r²SCAN run on Cr2MnNiO6 in R3, rhombohedral finished: density = 5.49 g cm⁻³, signed distance to the hull of all other phases (positive above) = 23 meV per atom, cohesive energy (E_coh) = 5.26 eV/atom